Calculated properties

unsupported 6-cation-layer Hf0.5Zr0.5O2 (101) slab cleaved from the tetragonal P42/nmc phase, indexed on a 3.6 × 3.6 × 5.2 Å cell, Hf and Zr in alternate planes, with 2 H2O taken up on each face, doped with 1 Ti for Hf per 45 Å² cell, dopants in the second cation layer at the face with the higher vacuum level before doping by LDA on r2SCAN+rVV10 geometries (remark: not checked against measurements; sensitive to the arrangement of H) -> vacuum-level shift on doping at the face where the level was initially higher minus that at the face where it was initially lower -0.02 eV
clean TiC(100) surface, ordered monolayer of the phosphonic acid C6H7O3P (R-PO(OH)2 → RPO3H* + ½ H2, R = phenyl), coverage 3.06 molecules nm⁻², 2 per surface cell by rev-vdW-DF2 -> mean molecule–substrate bond count 2 per molecule, bond length ⟨r(O_mol–Ti_surf)⟩ 2.06 Å
a-InGaZnO (In:Ga:Zn = 2:1:3), O atom (neighbours Zn at 1.92 Å (which has 4 O), Zn at 2.01 Å (5 O), In at 2.03 Å (6 O), In at 2.54 Å (5 O)), pristine, quenched model 4 by DFT-r2SCAN (remark: not checked against measurements; a learned potential made the glass) -> O 1s binding energy shift without final-state effects, relative to the O average in the defect-free film -0.34 eV
Si(110):H (1 H per top Si), etch step (*Si)SiF3 + HCl(g) → *SiH + SiClF3(g) (HCl breaking the last Si-Si back bond; once the site has reacted with 2 HF), cell area 1.25 nm² by r2SCAN+rVV10 -> Si-Cl distance at the transition state (a bond that the reaction forms) 2.31 Å, Si-H distance at the transition state (a bond that the reaction forms) 1.90 Å, chlorine–hydrogen separation in the transition state for the bond that breaks 1.71 Å, TS bond distance of the Si–Si bond cleaved in the reaction 2.55 Å, transition-state imaginary frequency ν‡ (lower limit) 904 1/cm
non-crystalline In-Ga oxide of metal composition In:Ga = 1:2, O atom (bonded to 1 In and 2 Ga; 3.94 Å from the defect) at an O vacancy (charge +2; the missing O was bonded to 2 In and 2 Ga; nearest metals Ga at 2.3 Å, In at 2.4 Å, Ga at 2.4 Å, In at 2.4 Å and Ga at 3.3 Å) by DFT-r2SCAN (remark: not checked against measurements; a learned potential made the glass; without the cell's charged background, about 0.2 eV higher per unit of positive charge; with the core hole its sign may differ) -> O 1s binding energy shift without final-state effects, relative to the O average in the defect-free film -0.04 eV, change in the atom's initial-state O 1s binding energy on introducing the defect 0.07 eV
aqueous-phase Si–H scission by OH⁻ in the Si(SiH3)3-H cluster model of Si, associative alternative to the lowest reaction path identified, at 1 M etchant with 6 more explicit waters by LC-ωPBE-D3(BJ)/SMD//B3LYP-D4 (remark: this method missed its lab check) -> ΔG‡(25 °C, largest rise from reactants or any earlier minimum) 87.8 kJ mol⁻¹
the aqueous cleavage of the Sc-O bond of Sc(OH)2(H2O)-OSi(OH)3 (a cluster model of a silicate of Sc) by HF2⁻, 3 further explicit waters, etchant at 1 mol/L, a path on which the metal first binds the new group by ωB97M-V/SMD//B3LYP-D4 (remark: this method missed its lab check; includes the metal's uptake of water; the metal may hold too few waters; forms with a further bridge, which can be much lower, were left out) -> Gibbs free energy of the third intermediate (bond intact, new non-water ligand on the metal) relative to the separated reactants at 25 °C -93.2 kJ mol⁻¹, ΔG‡ of TS4 (Sc–O bond scission) measured from the separated reactants at 25 °C -70.0 kJ mol⁻¹, Gibbs energy ΔG of the post-reactive complex relative to the reactants at infinite separation (25 °C) -96.9 kJ mol⁻¹
clean RuAl(110) surface, ordered monolayer of the sulfonic acid C10H5F17O3S (R-SO3H → RSO3* + ½ H2, R = 1H,1H,2H,2H-perfluorodecyl), coverage 2.66 molecules nm⁻², 1 per surface cell by optB88-vdW on rev-vdW-DF2 geometries (remark: not checked against measurements; r2SCAN+rVV10's magnetism here may be an artefact) -> average reaction energy per adsorbate (uncoated surface and gas as reference, negative = favourable) -2.86 eV
breaking of the Zr-O bond of Zr(OSiH3)2(OH)-OSiH3 by water in aqueous solution (a model cluster for zirconium silicate), microsolvated by 3 additional waters, hydrolysis in pure water by B3LYP-D4/C-PCM (remark: this method missed its lab check; the metal has fewer neighbors than in many solids, so may react far more easily than its film; the metal may hold too few waters; ωB97M-V's barriers on metals are below measured ones; forms with a further bridge, which can be much lower, were left out) -> Gibbs free energy increase at 25 °C between the two points that define the ωB97M-V barrier 50.6 kJ mol⁻¹
rutile SnO2, Nb–vacancy defect pair (NbSn–VSn), charge -2, spin 1/2, about C1 symmetry, nucleus: Sn with 6 O at 2.06 to 2.07 Å, 3.56 Å from the atom with the most spin by r2SCAN on HSE06 geometries (remark: the isotropic part lacks core polarization) -> Fermi contact term of the ¹¹⁹Sn hyperfine interaction 33.3 MHz, anisotropic part (A∥ − a)/2 of the ¹¹⁹Sn hyperfine interaction -1.03 MHz
missing O atom with 2 H atoms added, near the boundary of amorphous ZrO2 on amorphous Al2O3, within non-crystalline Al2O3, 0.1 Å from interface no. 1 by HISS (remark: one site in one model; a nearby site is lower; a lower state of another sort isn't counted; the same calculation in HSE06 missed its lab check) -> (+2/0) charge transition level above the a-ZrO2 VBM 4.12 eV
decomposition of surface-bound CH3C(O)2CHC(CH2)O to surface-bound CH3C(O)2CHC(CH)O and hydrogen adatom on Ir(100) by optB88-vdW//rev-vdW-DF2 (remark: not checked against measurements) -> ΔrE for separately adsorbed species 0.07 eV
Ge (Fd-3m), ordered alloy with S substituting for 1 of 16 Ge atoms, cell formula Ge15S, SG F-43m, charge 0 by DFT-r2SCAN (remark: good to about 1 Å³) -> volume change per S atom relative to the pure host 5.7 Å³
bare Al(111), C atom (in C6H18HfN3; bonded to 3 H and N; one of 6 alike) of the adsorbed product of the step Hf(NMe2)4 → Hf(NMe2)3* + NMe2*, coverage 0.91 per nm² by RPBE ΔSCF on r2SCAN+rVV10 geometries (remark: not checked against measurements; the product may have lower forms; the hole is probably overscreened in this small cell; a charge-transfer final state, so the main line may lie higher) -> core-level C 1s binding-energy shift (relative to C bonded to 3 H and N in gaseous Hf(NMe2)4, a mean over 8 such atoms, after adding the adsorbate-free surface's work function) -0.65 eV
cubic BN, S–H defect pair (S_N–H_i), charge +1, spin 1/2, about Cs symmetry, nucleus: B with 1 H at 1.34 Å, 2 N at 1.46 Å and 1 S at 1.72 Å, with the most spin by DD-PBE0 on HSE06 geometries (remark: this charge is never the stable one) -> isotropic component of the boron-11 hyperfine interaction 51.7 MHz, ¹¹B anisotropic hyperfine constant b (A∥ = a + 2b) 44.2 MHz, ¹¹B quadrupolar coupling constant CQ 1.09 MHz, spin-up minus spin-down electron count in the atom's Voronoi cell 0.387 electrons
ZrO2 in the tetragonal P42/nmc structure with Al replacing 12.5% of the cations, charge-balanced by vacancies on 3.12% of the O sites, film constrained in plane to the (001) net of the polar phase, biaxially strained by 0%, own lowest-energy orientation, alloy modeled by one Zr28Al4O62 SQS by r2SCAN+rVV10 (remark: the tetragonal cell is distorted, and is tetragonal only on average) -> mean Bader net atomic charge on aluminum 2.58 e, mean Bader net atomic charge on zirconium 2.69 e, mean Bader net atomic charge on oxygen -1.38 e
V_O near the SiO2/relaxed Si0.25Ge0.75(001) interface, 1.4 Å into the amorphous SiO2 from interface 1, total charge 0, reaction: Si-Si + H2 → Si-H + H-Si by HSE06 + transition-state theory with a kT/h prefactor (remark: one path at one site in one model; the products have a lower arrangement; not checked against measurements) -> decadic logarithm of the ZPVE-corrected rate constant of the reverse reaction in s⁻¹ at 125 °C -9.0, decadic logarithm of the ZPVE-corrected rate constant of the reverse reaction in s⁻¹ at 400 °C 0.2
GaN (P63mc), struck Ga lattice atom, wurtzite, PKA bonded to 4 N, 192-atom supercell at 0 K, launched toward a bonded neighbor about 3° off that bond axis, 3° from the direction to a bonded neighbor, 108° from the c axis, impact parameter 0.1 Å with the N atom 1.9 Å ahead by r2SCAN molecular dynamics (remark: not checked against measurements) -> E_stored (relaxed defects, E_PKA = 27.1 eV) 14.16 eV, E_stored (relaxed defects, E_PKA = 29.7 eV) 14.63 eV
Ti-substituted Pbca Hf0.5Zr0.5O2 (antipolar orthorhombic), Ti/(all cations) = 12.5%, film constrained in plane to the (111) net of the polar phase, biaxially strained by 0%, own lowest-energy orientation, alloy modeled by one Hf14Zr14Ti4O64 SQS by DFT-PBEsol (remark: not checked against measurements) -> shortest lattice parameter of the pseudocubic cell 4.972 Å, middle pseudocubic lattice parameter 5.028 Å, long-axis lattice parameter of the pseudocubic cell 5.211 Å
Nb (Im-3m), B at a vacancy trap site, exposed to B2H6 and H2 at 1 bar each, equilibrium vacancy population, compound formation suppressed by DFT-r2SCAN (remark: not checked against measurements) -> log10 of the equilibrium concentration of dissolved B in atoms per host atom at 100 °C -10.1, log10 of the equilibrium concentration of dissolved B in atoms per host atom at 400 °C -2.2
Pd(001)/P4mm-PbZr0.5Ti0.5O3(001)/Pd(001) junction in short circuit, 17 cation planes thick, ending in PbO, ordered alloy, fcc Pd strained to fit the film, single domain, planes counted from the interface that the polarization points away from by r2SCAN+rVV10 (remark: not checked against measurements; an interface reacted) -> layer-resolved out-of-plane cation–anion polar shift (cation layer 1) 0.85 Å, layer-resolved out-of-plane cation–anion polar shift (cation layer 2) 0.38 Å, layer-resolved out-of-plane cation–anion polar shift (cation layer 3) 0.49 Å, layer-resolved out-of-plane cation–anion polar shift (cation layer 4) 0.36 Å, layer-resolved out-of-plane cation–anion polar shift (cation layer 5) 0.50 Å, layer-resolved out-of-plane cation–anion polar shift (cation layer 6) 0.37 Å
m-HfO2, Mg–S defect pair (MgHf–SO), charge -1, spin 1/2, on the O site with 3 Hf at a mean 2.08 Å, about C1 symmetry, nucleus: O with 4 Hf at 2.14 to 2.23 Å, 2.9 Å from the atom with the most spin by DD-PBE0 on HSE06 geometries (remark: this charge is never the stable one) -> ¹⁷O A_iso -9.72 MHz, axial component of the ¹⁷O hyperfine tensor, (A∥ − A_iso)/2 -4.78 MHz, CQ(¹⁷O) -0.60 MHz, spin-up minus spin-down electron count in the atom's Voronoi cell 0.032 electrons
[Cu(NO3)3]2- in aqueous media, distorted trigonal planar, singlet, ligand bound by 3 O; ligand, in any protonation state: nitrate by B3LYP-D4/C-PCM with no outer waters -> min. Cu–O bond length (ligand O) 2.001 Å, longest bond length from Cu to the ligand's O 2.191 Å
2H-CdSe (P6₃mc) with Al substituting for 2.78% of the Cd, 4.9×10²⁰ cm⁻³, without spin-orbit coupling, r2SCAN+rVV10 cell size and shape kept as before doping, periodically spaced neutral dopants by HSE06 on r2SCAN geometries (remark: not checked against measurements) -> Fermi energy measured from the bottom of the conduction band for rigid filling of the undoped host bands with as many electrons 1.107 eV, D(EF) for rigid bands of the pure host at matched electron density 1e+21 per eV per cm³
monoclinic Ga2O3, Sn–Zn defect pair (SnGa–ZnGa), global-minimum configuration found for each charge state by HSEsol (remark: the pair may not be bound; the supercell may bias an open shell's anisotropy; not checked against measurements) -> gradient of formation energy against tensile biaxial strain, (001) plane, charge +2, p-type limit (EF at VBM) -234 meV/%, strain derivative of the defect formation energy under uniaxial tension along [100], charge state +2, Fermi level at the VBM -67 meV/%
HCOO on the (0001) surface of ruthenium precovered with 5.9 CH3 species per nm², supercell area of 1.02 nm² by r2SCAN+rVV10//rev-vdW-DF2 (remark: the same calculation in rev-vdW-DF2 missed its lab check on clean surfaces) -> formation energy E_f with respect to gaseous H2O, CH4 and H2 0.61 eV, adsorption energy penalty vs. the clean surface (positive = weaker binding) -0.12 eV
an O vacancy near the interface of orthorhombic HfO2(100) on amorphous SiO2, 5.9 Å into the amorphous SiO2 from interface 2, at a site bonded to 2 Si by TASK (remark: one site in one model; the same calculation in HSE06 missed its lab check) -> Et − EV (+2/0, o-HfO2) 0.86 eV
excess Si atom in non-crystalline Ta39Al14N47, initial guess: largest voids, structure relaxed, mean across sites by PBEsol on r2SCAN geometries (remark: the same calculation in r2SCAN missed its lab check; a learned potential made the glass; some hops end in hardly any well; single hops understate the barrier to diffusion) -> smallest single-jump activation barrier 1.15 eV, solution energy at the transition state of the lowest-barrier hop (bulk Si reference) 2.51 eV
Si2H6* → 2 SiH3* reaction on the mixed nickel/silicon-terminated NiSi(111) carrying 2.6 PF3 nm⁻², supercell area of 1.16 nm² by harmonic transition-state theory on optB88-vdW//rev-vdW-DF2 (remark: the same calculation in rev-vdW-DF2 missed its lab check on clean surfaces' barriers; the surface itself rearranges; the layer rearranges into a higher form than its reference, and a lower one may exist; any barrier to entering the layer is left out) -> log10 γ (reaction probability per gas-phase collision with the surface, no blocking by the layer, 300 °C) -7.3
Al3Ir (P63/mmc), freestanding 1.94 nm (10-10) film, atomic layers: 16, termination: Al on both faces by RPBE on rescaled r2SCAN geometries (remark: partly reconstructed from the ideal cut) -> density of states at the Fermi level 0.199 states/(eV atom)
•N≡Ga3 dangling bond with an added F, near the interface of Al2O3 on GaN(0001), N-face GaN(000-1)/Al2O3, interface no. 2, 1.2 Å on the GaN side by TASK (remark: one site in one model; a lower structure may be missing; the passivant doesn't stay bonded at the defect; the defect moves or rebonds away from this site; its depth differs with its charge; the same calculation in HSE06 missed its lab check) -> ε(0/-1) − E_VBM, GaN 0.11 eV, ε(-1/-2) − E_VBM, GaN 1.13 eV
H at an interstitial site in amorphous In-Ga-Zn oxide (In:Ga:Zn = 5:1:6 at. ratio), sample-averaged by HSE06 (relaxed in HSE06) + transition-state theory with r2SCAN prefactors (remark: a learned potential made the glass; the activation energy is too high, to judge by measurements) -> common logarithm of the defect's effective diffusion coefficient in cm² s⁻¹, 100 °C, EF = EC, trapping at charge -1 included -15.5